Computed values

At the r2SCAN ΔSCF on r2SCAN+rVV10 geometries level, a Cl atom (in Cl4Mo; bonded to Mo, and to Ir of the surface; Cl-Mo 2.81 Å, Cl-surface Ir 2.40 Å) of reacted MoCl5 (split into Cl4Mo (on Ir and O) and Cl (on Ir)) on Ir(111) with a quarter monolayer of O adsorbed at fcc hollows in a (2×2) pattern (adsorbate coverage of 0.98 per nm²) (remark: not checked against measurements; other products may be lower) shows a Cl 2p3/2 binding energy shift relative to Cl bonded to H in gas-phase HCl (work function of the adsorbate-free surface added) of -4.19 eV, a Cl 2p3/2 BE shift, initial-state part (adsorbate-free surface WF added, reference: Cl bonded to H in gas-phase HCl) of 0.37 eV and a Cl 2p3/2 BE shift due to final-state effects, referenced to Cl bound to H in HCl vapor (WF of the adsorbate-free surface added to the BE) of -4.56 eV.

At the r2SCAN with a full core hole level, an O atom (of a hydroxyl; neighbours In at 2.21 Å (which has 5 O), In at 2.26 Å (6 O), In at 2.37 Å (6 O); H at 0.966 Å; 0.97 Å from the defect) at interstitial H (charge +1; as a hydroxyl; nearest metals Ga at 2.7 Å, In at 2.8 Å, In at 2.8 Å, In at 2.8 Å and Zn at 2.9 Å) in a-In–Ga–Zn–O with cation ratio In:Ga:Zn = 3:1:2 (1 eV smearing, energy calibration from the experimental ZnO peak position) (remark: such values missed their lab check; a learned potential made the glass; includes a lasting rearrangement of the glass) shows an O K-edge XANES onset energy at σ = 0.25 Mb of 533.15 eV, an E_centroid (O K-edge XAS, 528–548 eV) of 539.20 eV, an energy of the 1st of 4 peaks in the oxygen K-edge X-ray absorption spectrum of 534.8 eV, an O K-edge XAS peak position (peak 2 of 4) of 540.9 eV, a position of the 3rd of 4 oxygen K-edge X-ray absorption peaks of 543.9 eV and an energy of the 4th of 4 peaks in the oxygen K-edge X-ray absorption spectrum of 545.9 eV.

According to GGA-PBEsol, the band of the bend of OH bonded to two Hf (the higher in wavenumber of 2 such; one mode per cell) at the reacting site before the step N-H* + SiMe3(NMe2) → N-SiMe3* + HNMe2 on aminated monoclinic HfO₂(001) with 3.8 bridging NH₂ and 3.8 bridging OH per nm² (A_cell = 1.1 nm²) (remark: not checked against measurements; rough, from few k-points) has an IIR per cell (in-plane, x + y) of 140 km/mol.

According to TASK on r2SCAN geometries, MgZnO₂ (Pmc2₁) with 12.5% Ce substitution for Mg (2.6×10²¹ cm⁻³) (chemically ordered alloy, periodic neutral impurities, r2SCAN lattice of the undoped host, spin-orbit coupling neglected) (remark: the same calculation in HSE06 missed its lab check) has a calculated Δ(EC − EV) on doping for the host-like band edges of -0.052 eV.